Computed values

When Co2AlGa2 (space group P-3m1) is calculated with MS0, the ΔE$_{f}$ is -0.33 eV per atom. We ran PET-OMat-S (machine-learned potential) on Lu$_{5}$Ni$_{2}$Ru$_{4}$Y (space group I4/mmm, No. 139) and found that its ΔE$_{f}$ is -0.46 eV per atom. We ran MS0 on CaO$_{8}$Zn$_{7}$ (space group P3m1, No. 156) (remark: doubtful: it includes the strain energy of another functional's geometry) and found that its ΔE$_{f}$ is -1.66 eV per atom. When Cd3HgZnS5 (space group R3m) is calculated with mBEEF (remark: doubtful: it includes the strain energy of another functional's geometry), the ΔE$_{f}$ is -0.64 eV per atom. When Au$_{2}$S$_{4}$SnZn (space group P$\bar{4}$2c, No. 112) is calculated with GGA-PBEsol, the ΔE$_{f}$ is -0.25 eV per atom. When MgNiSc$_{2}$ (space group P4/mmm, No. 123) is calculated with revTPSS (remark: doubtful: it includes the strain energy of another functional's geometry), the ΔE$_{f}$ is -0.25 eV per atom. When Al$_{5}$As$_{3}$Se$_{3}$ (space group Pmm2, No. 25) is calculated with GGA-PBEsol, the ΔE$_{f}$ is -0.59 eV per atom. When Al$_{2}$C$_{2}$Ta (space group C2/c, No. 15) is calculated with WC (remark: doubtful: it includes the strain energy of another functional's geometry), the ΔE$_{f}$ is 0.01 eV per atom. When FeRhTaTi (space group F$\bar{4}$3m, No. 216) is calculated with GGA-PBEsol, the ΔE$_{f}$ is -0.37 eV per atom. We ran r²SCAN on Cu$_{7}$W (space group Fm$\bar{3}$m, No. 225) and found that its ΔE$_{f}$ is 0.36 eV per atom. We ran r2SCAN+SOC on Al$_{4}$Ga$_{2}$N$_{3}$P$_{3}$ (space group P3m1, No. 156) and found that its ΔE$_{f}$ is -0.70 eV per atom. When AsCd$_{3}$Cl$_{3}$ (space group Pm, No. 6) is calculated with GGA-PBEsol, the ΔE$_{f}$ is -0.71 eV per atom. We ran HSE on VSn4S8Se2 (space group P3m1) (remark: doubtful: it includes the strain energy of another functional's geometry) and found that its ΔE$_{f}$ is -0.48 eV per atom. When Cu$_{4}$S$_{6}$SeTe (space group P1, No. 1) is calculated with DFT-LDA (remark: doubtful: it includes the strain energy of another functional's geometry), the ΔE$_{f}$ is -0.16 eV per atom. We ran DFT-LDA on SnReMoS6 (space group P3m1) (remark: doubtful: it includes the strain energy of another functional's geometry) and found that its ΔE$_{f}$ is -0.47 eV per atom. We ran DFT-LDA on Ca4HgPb2 (space group R-3m) (remark: doubtful: it includes the strain energy of another functional's geometry) and found that its ΔE$_{f}$ is -0.66 eV per atom. When Cu$_{3}$Na$_{3}$P$_{2}$S$_{6}$Se$_{2}$ (space group P1, No. 1) is calculated with r²SCAN, the ΔE$_{f}$ is -0.66 eV per atom. We ran DFT-LDA on Br$_{6}$IrZn (space group P3, No. 143) (remark: doubtful: it includes the strain energy of another functional's geometry) and found that its ΔE$_{f}$ is -0.75 eV per atom. When Al$_{2}$As$_{5}$GaIn$_{3}$P (space group Cm, No. 8) is calculated with MS0, the ΔE$_{f}$ is -0.40 eV per atom. We ran DFT-LDA on Bi2SSeTe (space group Pm) (remark: doubtful: it includes the strain energy of another functional's geometry) and found that its ΔE$_{f}$ is -0.37 eV per atom. When CsKO$_{2}$ (space group C2/c, No. 15) is calculated with r²SCAN, the ΔE$_{f}$ is -1.17 eV per atom. We ran DFT-LDA on Li2TeI6 (space group R-3) and found that its ΔE$_{f}$ is -0.99 eV per atom. When Pb5GeO8 (space group P-1) is calculated with rev-vdW-DF2, the ΔE$_{f}$ is -1.31 eV per atom. We ran TM on MoS$_{8}$Sn$_{2}$Zr (space group C2/m, No. 12) (remark: doubtful: it includes the strain energy of another functional's geometry) and found that its ΔE$_{f}$ is -0.76 eV per atom. When Cu$_{4}$Fr$_{3}$Rb (space group Pmmm, No. 47) is calculated with vdW-DF2, the ΔE$_{f}$ is 0.04 eV per atom. We ran r²SCAN on YNi5Al2 (space group I4/mmm) and found that its ΔE$_{f}$ is -0.47 eV per atom. We ran optB88-vdW on C$_{4}$Nb$_{2}$SiZr (space group P3m1, No. 156) (remark: doubtful: it includes the strain energy of another functional's geometry) and found that its ΔE$_{f}$ is -0.09 eV per atom. We ran GGA-PBEsol on LuNO$_{2}$Zr (space group Imma, No. 74) and found that its ΔE$_{f}$ is -2.71 eV per atom. When C$_{2}$Hf$_{3}$ScTe$_{2}$ (space group P$\bar{6}$m2, No. 187) is calculated with rMS-RPBEl (remark: doubtful: it includes the strain energy of another functional's geometry), the ΔE$_{f}$ is -0.91 eV per atom. When In2B3As3Sb2 (space group Imm2) is calculated with PET-OMat-S (machine-learned potential), the ΔE$_{f}$ is 0.27 eV per atom. When Cu$_{7}$NaO$_{4}$ (space group C2/m, No. 12) is calculated with r²SCAN, the ΔE$_{f}$ is -0.63 eV per atom. We ran r²SCAN on Ba$_{2}$BiPbS$_{6}$ (space group P4/mmm, No. 123) and found that its ΔE$_{f}$ is -0.96 eV per atom.